Calculated properties

Crystal & Space group & System & Functional & Remark & Result & measured \\
\hline
CdHg2S3 & Cc & Se substituting for S (Se_S) (site 3 of 3), 1 of 18 replaced & r²SCAN+D3(BJ) & - & ΔE_sub 0.13 eV & - \\
Y2NiF8 & C2/m & - & PET-OMat-S (machine-learned potential) & - & bulk modulus B0 81 GPa & - \\
Rb2Si2Se5 & C2/c & (100) surface, 7.9 Å film & DFT-PBEsol & - & E_surf 0.10 J/m2 & - \\
GeSiO4 & P-421m & neutral O self-interstitial (O_i), 24-atom cell, chemical potentials of the pure elements & DFT-PBEsol & - & defect formation enthalpy ΔHf 4.07 eV & - \\
MgPt2 & I41/amd & neutral Mg-on-Pt antisite (next to 4 Mg and 8 Pt), 24-atom cell, Mg-rich & MACE-MPA-0 (machine-learned potential) & - & defect formation enthalpy ΔHf -1.73 eV & - \\
Ti2Co3Al3 & P4mm & Pb substituting for Al (Pb_Al) (12-fold site), 1 of 12 replaced & MACE-MPA-0 (machine-learned potential) & - & ΔE_sub 2.03 eV & - \\
LaRhGa3 & I4mm & neutral Rh-on-Ga antisite defect (Rh_Ga) (5-fold site), supercell size: 25 atoms & r²SCAN+D3(BJ)-ATM & - & N(E) within ~0.4 eV of EF 0.539 states/eV per atom & - \\
FePd6Au5 & Cmmm & (010) slab, 6.0 Å thick film & SevenNet-0 (machine-learned potential) & - & E_surf 1.15 J/m2 & - \\
MgZrPd2 & - & slab model of the (110) surface, roughly 9 Å in thickness, outermost Mg sites occupied by Zn & MS1 & doubtful & N(E) within ~0.2 eV of EF 0.614 states/eV per atom & - \\
Hf3ZrS7Te & P3m1 & Ta substituting for Zr, 1 in 4 & rVV10 & - & N(E) within ~0.4 eV of EF 0.243 states/eV per atom & - \\
WMo3S2Se6 & P-6m2 & Cl substituting for S (Cl_S), 1 of 6 replaced & rev-vdW-DF2 & - & ΔE_sub 1.07 eV & - \\
Bi2O2Se & C2/c & (100) surface, 12.4 Å film & vdW-DF2 & doubtful: it includes the strain energy of another functional's geometry & E_surf 0.32 J/m2 & - \\
Bi2Te2S & C2/m & - & HSE06+D3 & - & cell parameter a 7.342 Å; unit cell dimension b 4.239 Å; c lattice constant 10.41 Å; D_calc 7.436 g/cc; ⟨dNN⟩ 3.005 Å; mean Te–neighbor distance (3 nearest neighbors) 3.016 Å & Bi2Te2S (tetradymite, R-3m): density 7.5 g/cm³ (natural mineral) \\
MgVO3 & Cmcm & - & TASK & - & calculated largest energy gap near the Fermi level 2.367 eV; calculated ε(lowest unoccupied) − ε(highest occupied) 1.617 eV & - \\
Cd3Hg2SeTe4 & R3m & - & r²SCAN+D3(BJ)-ATM & - & mean atomic volume 33.6 Å3/atom & - \\
Si3CGe2 & C2221 & neutral Ge vacancy (site 2 of 2), 24-atom cell, from the pure elements & DFT-HSE06 & doubtful: it includes the strain energy of another functional's geometry & defect formation enthalpy ΔHf 2.52 eV & - \\